Computed values

r2SCAN+U run on NaV3O6 (sodium vanadium oxide) in P-1 finished: mean Bader charge (Na) = 0.88 e, mean Bader charge (V) = 2.12 e, mean Bader charge (O) = -1.20 e
DFT-r2SCAN run on TeSO4 in Cc finished: mean Bader charge (Te) = 2.52 e, mean Bader charge (S) = 2.59 e, mean Bader charge (O) = -1.28 e
DFT-r2SCAN run on LiSbS2 in C2/c finished: mean Bader charge (Li) = 0.91 e, mean Bader charge (Sb) = 1.27 e, mean Bader charge (S) = -1.09 e
DFT-r2SCAN run on Sr-Au-Zn compound SrAu2Zn3 in P6/mmm finished: mean Bader charge (Sr) = 1.39 e, mean Bader charge (Au) = -0.91 e, mean Bader charge (Zn) = 0.14 e
r2SCAN+U run on Fe2PaWO8 (iron protactinium tungsten oxide) in I-4m2 finished: mean Bader charge (Fe) = 1.64 e, mean Bader charge (Pa) = 3.01 e, mean Bader charge (W) = 3.24 e, mean Bader charge (O) = -1.19 e
DFT-r2SCAN run on Gd-Zn compound Gd6Zn23 in Fm-3m finished: mean Bader charge (Gd) = 1.27 e, mean Bader charge (Zn) = -0.33 e
r2SCAN+rVV10 run on Na3Ce3GeS8 in R-3m finished: mean Bader charge (Na) = 0.86 e, mean Bader charge (Ce) = 1.94 e, mean Bader charge (Ge) = 0.94 e, mean Bader charge (S) = -1.17 e
DFT-r2SCAN run on HfOsGe (hafnium osmium germanide) in P-62m finished: mean Bader charge (Hf) = 1.72 e, mean Bader charge (Os) = -1.09 e, mean Bader charge (Ge) = -0.64 e
DFT-r2SCAN run on W2CoP3 (tungsten cobalt phosphide) in C2/m finished: mean Bader charge (W) = 1.00 e, mean Bader charge (Co) = 0.24 e, mean Bader charge (P) = -0.75 e
DFT-r2SCAN run on Sc2CoZn16 in R3m finished: mean Bader charge (Sc) = 1.54 e, mean Bader charge (Co) = -0.18 e, mean Bader charge (Zn) = -0.18 e
DFT-r2SCAN run on TiV2B4 in Immm finished: mean Bader charge (Ti) = 1.54 e, mean Bader charge (V) = 1.09 e, mean Bader charge (B) = -0.93 e
r2SCAN+rVV10 run on C16H14S2 in P-1 finished: mean Bader charge (C) = -0.04 e, mean Bader charge (H) = 0.04 e, mean Bader charge (S) = 0.01 e
DFT-r2SCAN run on La-Ir-Sn compound La5Ir2Sn2 in Cmce finished: mean Bader charge (La) = 1.32 e, mean Bader charge (Ir) = -1.86 e, mean Bader charge (Sn) = -1.43 e
r2SCAN+rVV10 run on C9H11ClN6O2 in P21 finished: mean Bader charge (C) = 0.79 e, mean Bader charge (H) = 0.09 e, mean Bader charge (O) = -1.22 e, mean Bader charge (N) = -0.88 e, mean Bader charge (Cl) = -0.33 e
r2SCAN+rVV10 run on Cu(C4H4N2)(SCN) in P21 finished: mean Bader charge (Cu) = 0.72 e, mean Bader charge (C) = 0.31 e, mean Bader charge (N) = -0.95 e, mean Bader charge (H) = 0.11 e, mean Bader charge (S) = 0.13 e
DFT-r2SCAN run on Sc-Cu-Zn compound ScCuZn11 in C2/m finished: mean Bader charge (Sc) = 1.53 e, mean Bader charge (Cu) = -0.33 e, mean Bader charge (Zn) = -0.11 e
DFT-r2SCAN run on Zn2SiS4 in I-42m finished: mean Bader charge (Zn) = 0.98 e, mean Bader charge (Si) = 2.70 e, mean Bader charge (S) = -1.16 e
r2SCAN+U+rVV10 run on TlCoFe2Cl8 in P-1 finished: mean Bader charge (Tl) = 0.81 e, mean Bader charge (Co) = 1.28 e, mean Bader charge (Fe) = 1.49 e, mean Bader charge (Cl) = -0.63 e
DFT-r2SCAN run on Mg-Zr-Zn compound MgZr3Zn4 in I4/mmm finished: mean Bader charge (Mg) = 1.55 e, mean Bader charge (Zr) = 1.09 e, mean Bader charge (Zn) = -1.21 e
r2SCAN+rVV10 run on Cs3Sn2I5Cl2 in I4/mmm finished: mean Bader charge (Cs) = 0.87 e, mean Bader charge (Sn) = 1.04 e, mean Bader charge (I) = -0.63 e, mean Bader charge (Cl) = -0.78 e
r2SCAN+rVV10 run on C15H11MnN12 in P-1 finished: mean Bader charge (Mn) = 1.70 e, mean Bader charge (C) = 0.21 e, mean Bader charge (N) = -0.50 e, mean Bader charge (H) = 0.10 e
DFT-r2SCAN run on V-Ir-Pt compound V3IrPt2 in Imma finished: mean Bader charge (V) = 1.15 e, mean Bader charge (Ir) = -1.17 e, mean Bader charge (Pt) = -1.14 e
r2SCAN+U run on Li4NiV3(PO4)4 in Pm finished: mean Bader charge (Li) = 0.91 e, mean Bader charge (Ni) = 1.40 e, mean Bader charge (V) = 1.58 e, mean Bader charge (P) = 3.86 e, mean Bader charge (O) = -1.57 e
r2SCAN+U run on RbGaUCl6 in P-31c finished: mean Bader charge (Rb) = 0.90 e, mean Bader charge (Ga) = 0.78 e, mean Bader charge (U) = 2.44 e, mean Bader charge (Cl) = -0.68 e
DFT-r2SCAN run on Mg-Pt-Ag compound MgPtAg in C2/m finished: mean Bader charge (Mg) = 1.61 e, mean Bader charge (Pt) = -1.45 e, mean Bader charge (Ag) = -0.16 e
DFT-r2SCAN run on La2Mg16Al in R3m finished: mean Bader charge (La) = 1.13 e, mean Bader charge (Al) = -2.30 e
r2SCAN+rVV10 run on RbNaSiS3 in P-1 finished: mean Bader charge (Rb) = 0.83 e, mean Bader charge (Na) = 0.87 e, mean Bader charge (Si) = 2.69 e, mean Bader charge (S) = -1.46 e
DFT-r2SCAN run on Mg-Au-Sn compound Mg5Au3Sn in P63/mcm finished: mean Bader charge (Mg) = 1.56 e, mean Bader charge (Au) = -2.47 e, mean Bader charge (Sn) = -0.40 e
r2SCAN+rVV10 run on Ba4GeSI2 in P2/m finished: mean Bader charge (Ba) = 1.32 e, mean Bader charge (Ge) = -2.09 e, mean Bader charge (S) = -1.49 e, mean Bader charge (I) = -0.84 e
DFT-r2SCAN run on La-Mg-Ga compound LaMg2Ga6 in Immm finished: mean Bader charge (La) = 1.47 e, mean Bader charge (Mg) = 1.57 e, mean Bader charge (Ga) = -0.77 e
DFT-r2SCAN run on Ti-W-Al compound Ti2WAl in P4/mmm finished: mean Bader charge (Ti) = 1.10 e, mean Bader charge (W) = -1.54 e, mean Bader charge (Al) = -0.66 e
DFT-r2SCAN run on BaPtCu2 in R3m finished: mean Bader charge (Ba) = 1.26 e, mean Bader charge (Pt) = -1.11 e, mean Bader charge (Cu) = -0.08 e